PBEsol+U+SOC run on Ba2CrO6U in Fm-3m, no. 225 finished: maximum site-projected spin moment = 2.654 Bohr magnetons, maximum absolute local orbital moment = 0.936 Bohr magnetons
r²SCAN+rVV10 run on MnO8Pt3 in R-3m, no. 166 finished: maximum site-projected spin moment = 2.986 Bohr magnetons, median photon energy hν for optical transitions = 4.829 eV